Simulation summary

Q: What does r2SCAN+D4 give for Na<sub>2</sub>CdCl<sub>4</sub> (Cmmm, orthorhombic)?
A: The E<sub>form</sub> is -1.83 eV/atom.

Q: What does PET-OMAD-S (machine-learned potential) give for ScRhCd<sub>4</sub> (F-43m, cubic)?
A: The E<sub>form</sub> is -0.09 eV/atom.

Task: estimate the TM result for Ba<sub>2</sub>ZrNbO<sub>6</sub> (Fm-3m, cubic).
Answer: E<sub>form</sub> -3.21 eV/atom

Q: What does PET-OMAD-S (machine-learned potential) give for V<sub>2</sub>IrC (R3m, rhombohedral)?
A: The E<sub>form</sub> is -0.59 eV/atom.

Q: What does MACE-MPA-0 (machine-learned potential) give for Ti2NAs (R3m)?
A: The E<sub>form</sub> is -1.27 eV/atom.

Task: estimate the DFT (LDA) result for TaVWRu (P4mm).
Answer: E<sub>form</sub> -0.23 eV/atom

Task: estimate the DFT-r2SCAN result for Ga4NAs2Sb (I-4).
Answer: E<sub>form</sub> -0.25 eV/atom

Q: What does DFT-PBEsol give for InGa4N5 (Imm2)?
A: The E<sub>form</sub> is -0.44 eV/atom.

Task: estimate the DFT-PBEsol result for ZnCd<sub>2</sub>O<sub>3</sub> (Cmc2<sub>1</sub>, orthorhombic).
Answer: E<sub>form</sub> -1.17 eV/atom

Q: What does PET-OMAD-S (machine-learned potential) give for InGaAlBN4 (I-4)?
A: The E<sub>form</sub> is -0.63 eV/atom.

Q: What does r2SCAN+D3(BJ)-ATM give for CsLuS<sub>2</sub>O<sub>8</sub> (P-3m1, trigonal)?
A: The E<sub>form</sub> is -2.29 eV/atom.

Task: estimate the DFT-r2SCAN result for KAcSn<sub>2</sub>Se<sub>4</sub> (I4/mmm, tetragonal).
Answer: E<sub>form</sub> -1.20 eV/atom

Task: estimate the DFT-PBEsol result for Ni<sub>6</sub>Ga<sub>4</sub>AlSn (I4/mmm, tetragonal).
Answer: E<sub>form</sub> -0.39 eV/atom

Q: What does SCAN+rVV10 give for SnPtS<sub>2</sub>TeSe (C2/m, monoclinic) (remark: doubtful: it includes the strain energy of another functional's geometry)?
A: The E<sub>form</sub> is -0.47 eV/atom.

Task: estimate the AM05 result for BeB<sub>2</sub>C<sub>2</sub> (Pnnm, orthorhombic).
Answer: E<sub>form</sub> 0.05 eV/atom

Q: What does MACE-MPA-0 (machine-learned potential) give for YScGe<sub>2</sub> (Amm2, orthorhombic)?
A: The E<sub>form</sub> is -0.84 eV/atom.

Task: estimate the DFT-r2SCAN result for ordered YIn<sub>0.5</sub>Ga<sub>0.5</sub> (Amm2, orthorhombic).
Answer: E<sub>form</sub> -0.68 eV/atom

Q: What does DFT-r2SCAN give for copper gallium oxide (I-42d, tetragonal)?
A: The E<sub>form</sub> is -1.36 eV/atom.

Q: What does SOGGA give for Sc<sub>2</sub>SbTe (R-3m, rhombohedral)?
A: The E<sub>form</sub> is -1.09 eV/atom.

Q: What does HSE06+D3(BJ) give for ZrPb<sub>2</sub>S<sub>3</sub>Se<sub>3</sub> (P3m1, trigonal) (remark: doubtful: it includes the strain energy of another functional's geometry)?
A: The E<sub>form</sub> is -0.62 eV/atom.

Q: What does PET-MAD-S 1.6 (machine-learned potential) give for CsRbLi<sub>2</sub>Se<sub>2</sub> (P4mm, tetragonal)?
A: The E<sub>form</sub> is -1.39 eV/atom.

Task: estimate the revTPSS result for BiFeO3 (R-3c) (remark: doubtful: it includes the strain energy of another functional's geometry).
Answer: E<sub>form</sub> -1.19 eV/atom

Task: estimate the MACE-MPA-0 (machine-learned potential) result for CsBiS<sub>2</sub> (R3m, rhombohedral).
Answer: E<sub>form</sub> -0.77 eV/atom

Task: estimate the vdW-DF-C09 result for NbWRu6Si4 (I4/mmm, #139) (remark: doubtful: it includes the strain energy of another functional's geometry).
Answer: E<sub>form</sub> -0.50 eV/atom

Task: estimate the DFT-PBEsol result for ScIr2In (Fm-3m).
Answer: E<sub>form</sub> -0.63 eV/atom

Task: estimate the rVV10 result for LaFBrI (R3m, rhombohedral).
Answer: E<sub>form</sub> -2.89 eV/atom

Task: estimate the PET-OMat-S (machine-learned potential) result for KAg<sub>3</sub>HfSe<sub>4</sub> (P-43m, cubic).
Answer: E<sub>form</sub> -0.76 eV/atom

Task: estimate the DFT-HSE06 result for CdHfO3 (R3c).
Answer: E<sub>form</sub> -2.59 eV/atom

Q: What does r2SCAN+rVV10 give for Zr<sub>2</sub>TiTe<sub>6</sub> (C2/m, monoclinic)?
A: The E<sub>form</sub> is -0.97 eV/atom.

Task: estimate the DFT-HSE06 result for TiV3C4 (Pm-3m) (remark: doubtful: it includes the strain energy of another functional's geometry).
Answer: E<sub>form</sub> -0.66 eV/atom

Task: estimate the DFT-PBEsol result for ScTa<sub>3</sub>Ag<sub>4</sub> (I4mm, tetragonal).
Answer: E<sub>form</sub> 0.13 eV/atom

Task: estimate the DFT-r2SCAN result for YGaSe<sub>2</sub> (R-3m, rhombohedral).
Answer: E<sub>form</sub> -1.42 eV/atom